Simulation summary

compound & symmetry & case & functional & remark & result \\
\hline
Co(CH2CHCH2)(CO)3 adsorbed on Co/Si-terminated CoSi(100) precovered with 2.6 CH2CHCH2 per nm² & - & 1.56 nm² cell & rev-vdW-DF2 & this method missed its lab check on clean surfaces & adsorption energy, with more negative values meaning stronger binding -1.55 eV \\
hydroxylated α-cristobalite SiO$_2$(101) (single silanols, 4.9 OH/nm²) & - & band of the antisymmetric C-H stretch of CH3 bonded to In (4 modes per cell) at the reacting site after the step O-SiMe3* + InMe3 → O-InMe2* + SiMe4 (earlier: SiMe3(NMe2) binds at O-H and loses NMe2 as HNMe2), computational cell 1.6 nm² in area & r2SCAN+rVV10 & such values missed their lab check in r2SCAN+rVV10; the product may have lower forms & ω$_{harm}$ (lowest mode of the band) 3127 cm⁻¹; upper end of the band's harmonic frequency range 3138 cm⁻¹ \\
aqueous conversion of [Ce(C5H7O2)(OH)(H2O)6]²⁺ (tricapped trigonal prismatic, singlet, ligand bound by 2 carbonyl O) to [Ce(C5H7O2)(OH)(H2O)4]²⁺ (capped trigonal prismatic, singlet, ligand bound by 2 carbonyl O) & - & balanced by liquid water; ligand, in any protonation state: acetylacetonate & ωB97M-V/SMD//B3LYP-D4 with no outer waters & not checked against measurements & ΔG° at 25 °C -3.4 kJ mol⁻¹ \\
gas-phase ligand exchange Ru(EtCp)(dmpd) + AlCl3 → Ru(EtCp)Cl + Al(dmpd)Cl2 & - & dmpd: 2,4-dimethylpentadienyl & ωB97X-D3(BJ) & - & first reactant's reacting Ru–C bond length 2.13 Å; Mayer's bond order for the reacting ruthenium-carbon bond in the first-listed reactant 2.96; Hirshfeld partial charge on the Ru atom of the first reactant 0.34 e; length of the reacting Al–Cl bond in the second reactant 2.07 Å; Mayer bond index for the Al-Cl bond that reacts in the second reactant 1.27; Hirshfeld charge on Al in the second reactant 0.54 e \\
Rh substituting for one Ru atom 0.8 Å beneath the stepped Ru(10$\bar{1}$5) surface & - & - & r2SCAN+rVV10 on rescaled rev-vdW-DF2 geometries & the same calculation in rev-vdW-DF2 missed its lab check on pure metals & substitution energy of Rh for Ru relative to bulk Rh and bulk Ru -0.22 eV; energy of the impurity at this site relative to the same kind of site 3.9 Å deep (negative means more stable here) -0.20 eV \\
bare tetragonal SrTiO3(001), TiO2-ended & - & ordered monolayer of the carboxylic acid C11H5F17O2 (R-COOH → RCOO* + H*, R = 1H,1H,2H,2H-perfluorodecyl, H* on a surface anion), surface density 1.65 molecules per nm², 1 in each cell & rev-vdW-DF2 & this kind of calculation missed its lab check; such tilts were far too large & tilt angle of the tails relative to the surface normal 72 ° \\
a 5-atom Co cluster on bare hexagonal La2O3(0001) & - & lowest heaped or upright form & r2SCAN+rVV10 & - & minimum Co–Co distance within the cluster 2.23 Å; nearest-neighbor distance to a surface O atom 1.86 Å; overall charge state of the cluster from Bader charge analysis 0.31 e; total Hirshfeld spin moment of the cluster 9.2 μ_B; E$_{adh}$, frozen free-cluster reference (positive = bound) 5.38 eV \\
monoclinic HfO$_2$ & - & C on the O site next to Ti on the Hf site, charge +1, spin 1/2, on the O site with 3 Hf at a mean 2.08 Å, about C1 symmetry, nucleus: O with 2 Hf at 2.01 to 2.02 Å and 1 Ti at 2.23 Å, 2.59 Å from the atom with the most spin & HSE06 & this charge is never the stable one & isotropic hyperfine interaction with the oxygen-17 nucleus -10.3 MHz; anisotropic ¹⁷O hyperfine coupling constant b (A∥ = a + 2b) -5.69 MHz; local spin population from Voronoi analysis 0.040 electrons; N$_s$↑ − N$_s$↓ in the atom's PAW sphere 0.001 electrons; site-projected net spin of p character (PAW sphere) 0.026 electrons \\
a 6-atom Fe cluster on bare Si(100), with buckled dimers (p(2×2)) & - & lowest heaped or upright form & r2SCAN+rVV10 & an atom lies within the surface; the lowest form lies wholly beneath the top layer; the program warned about an electronic state; its magnetic state differs between methods & minimum Fe–Fe distance within the cluster 2.51 Å; nearest-neighbor distance to a surface Si atom 2.30 Å; total Hirshfeld spin moment of the cluster 7.9 μ_B; E$_{adh}$, frozen free-cluster reference (positive = bound) 18.04 eV \\
SiMe3Cl adsorbed on hydroxylated α-Al2O3(0001), with 5.1 terminal OH and 5.1 bridging OH per nm² & - & not dissociated, surface concentration 0.73E14 cm-2 & r2SCAN+rVV10 & not checked against measurements; at best metastable, as a reacted form is lower in r2SCAN+rVV10 & E$_{ad}$ (negative values indicate attraction to the surface) -0.46 eV \\
wurtzite GaN & P6$_3$mc & Mn on the Ga site next to Sc on the Ga site, charge -1, spin 5/2, about Cs symmetry, nucleus: Ga with 4 N at 1.91 to 1.96 Å, 3.21 Å from the atom with the most spin, mean of 4 alike & PBEsol on HSE06 geometries & the isotropic part lacks core polarization & gallium-69 contact hyperfine constant 13.5 MHz; anisotropic part (A∥ − a$_{iso}$)/2 of the ⁶⁹Ga hyperfine interaction 0.63 MHz \\
rhombohedral LaAlO$_3$ & R$\bar{3}$c & Mg on the Al site next to Sr on the La site, charge 0, atom: O with 1 O at 1.54 Å, 1 Al at 1.89 Å, 1 Mg at 2.19 Å, 3 La at 2.57 to 3.06 Å and 1 Sr at 2.85 Å, 2.2 Å from the defect & r2SCAN ΔSCF & such values missed their lab check; less sure, as charge may have moved towards the hole & O 1s core-electron binding energy shift (ΔCEBE) relative to the pristine lattice 2.59 eV; ΔE$_B$(O 1s) due to final-state effects (vs. the pristine host) -0.61 eV \\
Si–O bond cleavage in the zirconium silicate cluster model SiF$_3$–OZr(OH)$_3$ by F⁻ in aqueous solution & - & 3 additional explicit water molecules, 1 M etchant, associative mechanism & ωB97M-V/C-PCM//B3LYP-D4 & this method missed its lab check; includes the metal's uptake of water; the metal may hold too few waters; forms with a further bridge, which can be much lower, were left out & G(INT3, adduct) − G(separated reactants) at 25 °C -89.9 kJ mol⁻¹; Gibbs free energy change at 25 °C on going from the separated reactants to transition state 4 (breaking of the Si-O bond) -52.7 kJ mol⁻¹; free energy of the product complex with respect to the isolated reactants at 25 °C -68.3 kJ mol⁻¹ \\
Ga$_2$O$_3$ & R$\bar{3}$c & corundum lattice, sheared along [1$\bar{1}$00] on the (0001) plane, remaining stresses kept at zero & r²SCAN & on a k-mesh that may miss the band edges & calculated E$_g$ at 0% strain in shear 3.46 eV; calculated E$_g$ at 1.4% strain in shear 3.45 eV; calculated E$_g$ at 3.5% strain in shear 3.43 eV; calculated E$_g$ at 7% strain in shear 3.39 eV; calculated E$_g$ at 10.5% strain in shear 3.33 eV; calculated E$_g$ at 14% strain in shear 3.21 eV \\
Ni$_2$Al$_3$ & P$\bar{3}$m1 & iodine trapped by the aluminum vacancy, most stable Al vacancy site, I with 5 Ni and 6 Al neighbors & r²SCAN & - & partial charge on iodine from Bader analysis -0.44 e; iodine atomic volume V from Bader partitioning 24.5 Å^3 \\
TiO$_2$/HfO$_2$ superlattice (anatase structure, (001) orientation) & - & alternating 2 and 1 cation layers, stress-free, space group C2/c, axes of the ideal anatase cell with a ≤ b & PBEsol & not checked against measurements & unit-cell edge length a 3.861 Å; cell parameter along the b axis 3.861 Å; c 9.842 Å; V per formula unit 36.68 Å^3; maximum deviation of the cell angles from 90° 0.1 ° \\
amorphous InGaO_x (In/Ga = 1/1) & - & O atom (neighbours Ga at 1.86 Å (which has 4 O), In at 2.09 Å (5 O), In at 2.12 Å (6 O)), defect-free, melt-quenched sample 8, broadened by 1 eV, energy scale aligned to the experimental peak of ZnO & LAK with a full core hole on r2SCAN geometries & not checked against measurements; a learned potential made the glass & O K-edge XAS peak cross-section (1st of 4 peaks) 1.02 Mb; maximum cross-section σ$_{max}$ of O K-edge absorption peak 2 of 4 0.90 Mb; O K-edge NEXAFS cross section at the 3rd of 4 maxima 0.53 Mb; oxygen K-edge X-ray absorption cross section at peak 4 of 4 0.34 Mb \\
CH$_3$CH$_2$OH* → CH$_3$CH$_2$O* + H* on Rh(111) with 2.5 Me-amd per nm² & - & 1.57 nm² cell, Me-amd: N,N'-dimethylacetamidinate & r2SCAN+rVV10//rev-vdW-DF2 & the same calculation in rev-vdW-DF2 missed its lab check on clean surfaces' barriers; any barrier to entering the layer is left out; the slab's lower magnetic state isn't used & E$_{TS}$ relative to the gas-phase reactant -0.25 eV \\
p(2×2)-O/Ir(111) (0.25 ML, fcc hollow) & - & surface Ir atom (bonded to O and 9 Ir, and to Cl of the adsorbate; 1.0 Å below the adsorbate-free surface's top heavy atom) beside reacted MoCl5 (split into Cl4Mo (on Ir and O) and Cl (on Ir)), coverage 0.98 × 10¹⁴ cm⁻² & RPBE ΔSCF on r2SCAN+rVV10 geometries & its lab check passed, but had no case like this; other products may be lower & Ir 4f7/2 core-level binding energy relative to E$_F$ (calibrated against one experimental peak) 60.90 eV; Ir 4f7/2 core-level shift with respect to the substrate line 0.09 eV \\
ZB GaAs & - & Mg on the Ga site next to O on the As site, charge -2, Cs symmetry, local vibrational mode: the 2nd highest of 3, shared by the defect's O and Mg & r²SCAN & - & ν$_{harm}$ 491 cm⁻¹; harmonic frequency calculated in the 64-atom host supercell with one k-point 487 cm⁻¹; harmonic vibrational frequency with ¹⁸O substituted for ¹⁶O at the defect O atom 470 cm⁻¹; ω$_{harm}$ (²⁶Mg substituted for ²⁴Mg at the defect Mg) 487 cm⁻¹ \\
atomic H adsorbed on Al-terminated θ-CuAl2(001) precovered with 16.4 H per nm² & - & 1.83 nm² cell & r2SCAN+rVV10//rev-vdW-DF2 & the same calculation in rev-vdW-DF2 missed its lab check on clean surfaces; the surface itself rearranges; may include a further rebuilding of the surface; the clean surface's cell may differ in width & change in E$_{ads}$ with respect to the pristine surface (positive = less strongly bound) -0.28 eV \\
Mn atom dissolved interstitially in amorphous HfO$_2$ & - & q = +3, E$_F$ = E$_g$/2 above the VBM, average of the lowest-energy sites of all cells & r2SCAN+rVV10 on r2SCAN geometries & not checked against measurements; a learned potential made the glass; the glass settled further in some cells & heat of solution relative to bulk Mn -0.34 eV; solution energy (atomic Mn reference) -3.80 eV \\
a-In–Ga–Zn–O with cation ratio In:Ga:Zn = 2:3:1 & - & 11 O atoms (those within 4 Å of the defect) at interstitial H (charge -1; as H on metal; nearest metals Ga at 1.7 Å, In at 1.9 Å, Ga at 2.8 Å, Ga at 3.0 Å and Ga at 3.0 Å) & r²SCAN & not checked against measurements; a learned potential made the glass; usually not the lowest form at this charge; without the cell's charged background, about 0.2 eV higher per unit of positive charge & initial-state contribution to the mean oxygen 1s binding-energy shift from the same atoms in the absence of the defect -0.02 eV \\
outward diffusion of F at the Ni/Si-terminated NiSi(111) surface & - & axes b < a < c, the most weakly bound atom of an adsorbed layer of 10.4 F atoms/nm² (8 per cell), with the others left on the surface, from its most stable site 2.15 to 4.3 Å deep to that up to 2.15 Å deep & rev-vdW-DF2 & not checked against measurements; a host atom moved far off its site; the saddle leads to a state with a displaced host atom; not the effective barrier, as the route passes a lower minimum that would trap the atom & E$_{TS}$ − E$_{IS}$ without zero-point energy 0.84 eV \\